| Crystal | System | Method | Remark | Lowest segregation energy relative to the same kind of site in bulk RuAl (negative if bound) [eV] |
|---|---|---|---|---|
| P substituting for Ru at the Σ9 (221)[1-10] symmetric tilt grain boundary in CsCl-type RuAl | 1.25 solute atoms per nm² | RPBE | not checked against measurements | -1.73 |